Calculated properties

HSE run on orthorhombic Mg₂Cd₂SeS₃ [Pmm2] (remark: doubtful: it includes the strain energy of another functional's geometry) finished: alloy formation enthalpy from the Pmmn parent compounds MgCdS₂ and MgCdSe₂ = 13.49 meV per atom
LDA run on MgCdSeS [Pmm2] finished: alloy formation enthalpy from the Pmmn parent compounds MgCdS₂ and MgCdSe₂ = 18.76 meV per atom